Computed values

Calculations on the reaction N-H* + RuO4 → N-RuO3(OH)* on NH₂-functionalized α-cristobalite SiO₂(101) (4.9 groups nm⁻²) (1.63 nm² cell) with rev-vdW-DF2//r2SCAN+rVV10 (remark: not checked against measurements; the slab has a lower form; the surface is metastable, as it has a lower form) yield a reaction energy (from the separated reactants to the adsorbed products, with the surface annealed) of 0.43 eV.
With DFT (PBEsol), we obtain for wurtzite-type GaN with scandium substituted on 41.7% of the cation sites ((0001) film at -2% biaxial strain, one quasi-random Ga28Sc20N48 cell) (remark: not checked against measurements) a lattice constant a of 3.265 Å and a lattice constant c of 5.304 Å.
Calculations on the elementary step AlHCl* + * → AlH* + Cl* on Al₃Ti(110) with Al termination with harmonic transition-state theory on r2SCAN+rVV10//rev-vdW-DF2 (remark: the same calculation in rev-vdW-DF2 missed its lab check on barriers) yield a log10 of the forward rate constant in s⁻¹ (200 °C) of 8.8, a log10 of the forward rate constant in s⁻¹ (300 °C) of 9.5, a log10 of the forward rate constant in s⁻¹ (400 °C) of 10.0 and a log10 of the backward rate constant in s⁻¹ (300 °C, per site at unit coverages) of 12.0.
With HSE06 hybrid DFT, we obtain for V_O near the interfaces of a HfO₂/SiO₂ bilayer on Si(110) (1.5 Å into the amorphous HfO2 from interface 2, the first interface of SiO2 with HfO2, at a site bonded to 3 Hf, Fermi level at the VBM of Si, against O2 molecules) (remark: one site in one model; a lower structure may be missing; not checked against measurements) a formation energy (charge +2) of 4.89 eV.
Calculations on the reaction SiH2N(CH3)2* → SiHN(CH3)2* + H* on Si-terminated tetragonal WSi2(112) with rev-vdW-DF2 (remark: this method missed its lab check) yield an activation barrier from the adsorbed reactant of 0.53 eV.
Calculations on a Si atom (bonded to 1 O at 1.63 Å, 2 C at 1.78 to 1.91 Å and 1 N at 1.79 Å; 1.8 Å from the defect's centre; 0.8 Å into the 4H-SiC from the interface) at a C dangling bond (backed by three Si) (charge -1; 0.7 Å into the 4H-SiC from the interface) in a stack of nitrided SiO2 on 4H-SiC(11-20) with PBEsol ΔSCF on HSE06 geometries (remark: atoms' shifts narrowly missed their lab check; one small model of the interface; the frozen core made Si's shifts 12% too large in test molecules) yield a core-level Si 2p binding-energy shift (relative to the mean line inside the 4H-SiC without the defect) of -0.19 eV, an initial-state part of the Si 2p shift (relative to the mean line inside the 4H-SiC without the defect) of -0.58 eV and a final-state (screening) part of the Si 2p shift (relative to the mean line inside the 4H-SiC without the defect) of 0.39 eV.
With PBEsol + Boltzmann transport, we obtain for aluminum-terminated CsCl-type RhAl(100) with an atomically flat, uncontaminated surface (primitive surface cell) (remark: the same calculation in r2SCAN missed its lab check on pure metals) a diffuseness 1 - p of electron scattering (share of drift momentum lost, 0 if specular) of 0.031, an added resistivity times thickness per surface of a thick film of 1.27 μΩ cm nm, a diffuseness 1 - p of electron scattering (share of drift momentum lost, 0 if specular) (before relaxation) of 0.033 and an added resistivity times thickness per surface of a thick film (if it were fully diffuse) of 41.00 μΩ cm nm.
Calculations on gaseous IrF (name: iridium monofluoride) with ωB97M-V without VV10//ωB97X-D3(BJ) yield a dipole moment of 3.60 D.